Computed values

In4N3Sb [Pm, no. 6] was studied in r2SCAN meta-GGA, where its average volume per atom equals 19.4 Å³ per atom. Within MACE-MPA-0 (machine-learned potential), AgLi5 [P-62m, no. 189] (remark: without LO-TO splitting) is found to have a top zone-centre optical mode of 348 cm-1.